* Zn2SiO4 in non-crystalline form, reaction Zn-O + H2 → Zn-H + H-O of one molecule with one Zn-O bond, at one 2.07 Å bond picked as typical, with the attacked Zn bonded to 5 O, and the leaving O to 1 Si and 3 Zn at angles of 96°, 117° and 121° to the bond: PBE0-D3(BJ) on r2SCAN+rVV10 geometries (remark: barely checked against measurements; a learned potential made the glass; probably about 0.2 eV too low, to judge by coupled cluster on molecules; the search is unsure in glasses with a metal; reducing the cations instead may be far more favourable; a higher saddle may lie on the way) transition-state energy (relative to the free gas and the empty glass) 1.74 eV, activation barrier (from the molecule's lowest state beside the bond) 0.99 eV
* amorphous SiC:H with a hydrogen content of 42 at.% (simulation cell Si40C44H60), reaction Si-C + CH3OH → Si-OCH3 + H-C of one molecule with one Si-C bond, mean over 3 typical bonds: r2SCAN on r2SCAN+rVV10 geometries (remark: barely checked against measurements; the glass is a bond-switching model; probably about 0.2 eV too low, to judge by coupled cluster on molecules; at some sites a higher saddle may lie on the way) transition-state energy (relative to the free gas and the empty glass) 3.40 eV, activation barrier (from the molecule's lowest state beside the bond) 2.83 eV